Computed values

crystal & functional & remark & energy of substitutional As above the most favourable As configuration there [eV] & energy of the As–vacancy complex on Ir sites above the most stable As configuration there [eV] \\
\hline
As diffusion in fcc Ir (bulk) & r²SCAN & this method missed its lab check & 0.00 & 1.03 \\